TiWB2 [Amm2] by PET-MAD-S 1.6 (machine-learned potential) → volume 10.3 Å^3/atom
YTiNbIr2 [I-4m2], Ni dopant on an Ir site, 1 of 10 replaced by PET-OMat-S (machine-learned potential) → ΔE_sub 1.39 eV
Zr2Ta2MoC5 [Imm2], (010) surface, 6.8 Å film by vdW-DF3-opt1 (remark: doubtful: it includes the strain energy of another functional's geometry) → E_surf 1.79 J m⁻²
VS [P-6m2], In dopant on a vanadium site, 1 of 18 replaced by TASK → density of electronic states g(E) within roughly 0.4 eV on either side of the Fermi level 0.691 states/eV per atom
(001)-oriented WCr2 surface [I4/mmm], 13.2 Å slab by PBEsol+DMFT → max. long-lived d moment (PM state) 1.836 Bohr magnetons, maximum short-time (τ = 0) d-shell moment 2.708 Bohr magnetons, mass enhancement m*/m 2.567
Pd2AuSn4 [R-3m], (10-11) surface, 11.2 Å film by MS-PBEl (remark: doubtful: it includes the strain energy of another functional's geometry) → E_surf 0.65 J m⁻²
KZnSb [P-6m2], neutral vacant Zn site, 24 atoms per supercell by r2SCAN → avg. 1NN radial relaxation around the defect (+ outward, − inward) -0.033 Å, maximum change in position of a host atom 0.064 Å
MgMnRhPt [F-43m] by MACE-MPA-0 (machine-learned potential) → polycrystalline longitudinal sound velocity 4.602 km/s, polycrystalline shear wave velocity 2.197 km/s, Debye temperature ΘD from the average sound velocity 299.2 K
PtAg3 [C2/m] by PBEsol → density of electronic states g(E) within roughly 0.2 eV on either side of the Fermi level 0.352 states/eV per atom, average Fermi velocity 8.206 10⁵ m/s, G_Hill 45.08 GPa, VRH Young's modulus 123.2 GPa, νH 0.366, polycrystalline longitudinal sound velocity 3.999 km/s
ZrPtPd2 [P4/mmm] by HSE06 (remark: doubtful: the average over energy may be far from the value at the Fermi level itself, and can even change the other way) → density of electronic states g(E) within roughly 0.4 eV on either side of the Fermi level 0.326 states/eV per atom
YSc3In2N6 [C2] by r2SCAN → E_form -1.36 eV/atom
TlI3 [Pnma], (001) surface, 19.1 Å film by r2SCAN → E_surf 0.08 J m⁻²
TaSSe, As dopant on a S site in a sheet, 1 of 12 replaced by LDA (remark: doubtful: it includes the strain energy of another functional's geometry) → ΔE_sub 2.52 eV
In2Al2AsSb3 [P1] by r²SCAN+SOC (remark: doubtful: it includes the strain energy of another functional's geometry) → E_form -0.29 eV/atom
NbPd2 [I4/mmm] by HSE06 → calculated VBM–CBM gap 0.00 eV
SrRu2O6 [P-31m], P dopant on an O site, 1 of 18 replaced by HSE06 → calculated occupied-unoccupied gap 0.000 eV